Computed values

## tetragonal Fe2NiCu in No. 99
r²SCAN results
real relative permittivity (n² − k²) at 633 nm: -10
optical dielectric constant (imaginary part, 633 nm): 21

## monoclinic LiBrF6 in No. 12
r2SCAN+rVV10 results
me*: 2.80 m_0

## orthorhombic ZrCrB2 in No. 38
r²SCAN results
real relative permittivity (n² − k²) at 633 nm: 5.5
optical dielectric constant (imaginary part, 633 nm): 27

## orthorhombic Ti6Fe5 in No. 71
r²SCAN results
imaginary part of the interband dielectric function at 0.5 eV: 15
imaginary part of the interband dielectric function at 0.75 eV: 12
imaginary part of the interband dielectric function at 1 eV: 15
imaginary part of the interband dielectric function at 1.25 eV: 21
imaginary part of the interband dielectric function at 1.5 eV: 27
imaginary part of the interband dielectric function at 2 eV: 33